Computed values

Mn2VNbO6 in R3
functional: GGA-PBE
remark: not the ground state
magnetic moment: 1.20 μB per atom

Hf2S3Se, sheet
functional: GGA-PBE
electron affinity (EA): 5.18 eV